MnCoPtNi (Pmmm) was studied in vdW-DF2, where its net magnetic moment equals 1.22 μB/atom. C7H6N4Se3 (#2) was studied in rVV10 (remark: doubtful), where its mean electron effective mass equals 1.29 m_e. Ga6Te2Se3S (#156) was studied in rev-vdW-DF2, where its bulk modulus equals 29 GPa. Within HSE06, Mg8SeTe7 (Pmm2) (+4.5% uniaxial strain along [010]) is found to have a computed band gap of 2.91 eV.